Simulation summary

r2SCAN+rVV10 predicts that BiAuPd2 (Fm-3m, cubic) has a shear modulus G of 24 GPa and a Young's modulus E of 69 GPa.
r2SCAN meta-GGA gives Sc4PdTe (P21/m) a ρ_calc of 5.22 g/cm^3, a ΔE vs. competing phases of 27 meV atom⁻¹, a cohesive energy (E_coh) of 4.51 eV/atom and a DOS at EF of 0.64 per eV per atom.
r2SCAN+rVV10 predicts that a neutral Cd vacancy defect (v_Cd) in BeCd3Te4 (P-43m, cubic) (under cadmium-rich conditions) has a formation enthalpy of 2.7 eV.
r2SCAN meta-GGA gives a (111)-oriented surface of eta-carbide Mn3Mo3C (remark: on the Mo side of (111), next to Mn and Mo) a r²SCAN co-adsorption energy of adjacent H2 fragments of -1.32 eV.
r2SCAN meta-GGA gives the (110) surface of Hf7SiO16 (Pc) a surface energy σ of 1.3 J/m^2.
r2SCAN+D4 predicts that NbTe5 (P21/m, monoclinic) has a net spin moment of 0.0 μB/atom.
r2SCAN meta-GGA predicts that the (22-1) surface of Nb2Ir2GeSi (P21/c) has an electron work function of 4.7 eV.
r2SCANh gives Ti15HfCa8O40 (Cm, monoclinic) a net spin moment of 0.0 μB/atom.
the study of a defect (r2SCAN, against HSE06's band edges, with one trapped carrier's self-interaction removed) predicts that substitutional P on the Se site (P_Se) in Bi2Se3O10 (C2/c, monoclinic) has a defect formation energy at mid-gap under the most favorable growth conditions of -0.49 eV.
r2SCAN meta-GGA gives a (001)-oriented surface of In3RhMgY (Pmma, orthorhombic) (remark: on the Rh side of (001), C next to Y, H to Rh and Y) a r2SCAN activation energy for CH4 dissociation from the gas phase of 1.438 eV and a r2SCAN transition-state energy for CH4 dissociation of 1.44 eV.
r2SCAN meta-GGA predicts that MnBO3 (C2/c) has a formation energy per atom of -2.3 eV/atom.
r2SCAN meta-GGA gives a (112)-oriented surface of ZrAl3-type Pd3Mg a surface energy σ of 1.6 J/m^2.